Calculated properties

| Crystal | Space group | System | Method | Mean density of states in a window of roughly ±0.2 eV centred on EF [states/eV per atom] |
|---|---|---|---|---|
| CoPtPdSi3 | P4mm | pressure: 20 GPa | DFT-PBEsol | 0.464 |